Formula & Space group & Theory & Computed energy gap [eV] \\
\hline
NaLiS$_{2}$ & No. 156 & GW (G0W0@PBE) & 2.72 \\